chalcopyrite copper gallium diselenide
functional: a fit to the RPA's screening (on r2SCAN's bands)
range-separation parameter μ: 1.22 Å⁻¹

NbLaN₂ in Pnma
functional: r2SCAN meta-GGA
bulk modulus B: 196 GPa